Simulation summary

indium gallium oxide (amorphous, 3 In per 1 Ga), Ga atom (neighbours O at 1.82, 1.86 and 1.87 Å; H at 1.55 Å; nearest metal Ga at 3.03 Å; 1.55 Å from the defect) at an O vacancy holding two H (charge 0; as two H on metals; the missing O was bonded to 2 In and 2 Ga; nearest metals Ga at 1.8 Å, In at 2.3 Å, Ga at 2.5 Å, In at 2.6 Å and Ga at 3.5 Å)
functional: LAK ΔSCF on r2SCAN geometries
remark: not checked against measurements; a learned potential made the glass
core-level Ga 2p binding-energy shift (relative to its element's mean in the defect-free film): -0.13 eV

α-cristobalite SiO2(101) with 4.9 single silanols per nm², band of the Si-O stretch of OH bonded to Si (the higher in wavenumber of 2 such; one mode per cell) at the reacting site after the step O-SiMe3* + ZrCp(NMe2)3 → O-Zr(C5H5)(NMe2)2* + SiMe3(NMe2) (earlier: SiMe3(NMe2) binds at O-H and loses NMe2 as HNMe2), 1.6 nm² cell
functional: rev-vdW-DF2
remark: the product may have lower forms
mean length of the stretching bonds: 1.623 Å

post-reaction complex of the ligand exchange WH(O)Cl3 + AlH3 → WH2(O)Cl2 + AlH2Cl in the gas phase, spin singlet
functional: ωB97M-V//ωB97X-D3(BJ) (ωB97X-V for some structures)
remark: not checked against measurements
enthalpy at 298 K relative to the separated reactants: -182.7 kJ/mol

a-InGaZnO4 model prepared by cooling at 3 K/ps, Ga atom (bonded to 4 O; 3.96 Å from the defect) at interstitial H (charge -1; as H on metal; nearest metals Zn at 1.6 Å, Ga at 1.7 Å, Zn at 3.0 Å, Ga at 3.2 Å and In at 3.3 Å)
functional: LAK on r2SCAN geometries
remark: such values missed their lab check; a learned potential made the glass; usually not the lowest form at this charge
quadrupole coupling C_Q of ⁷¹Ga: 12.9 MHz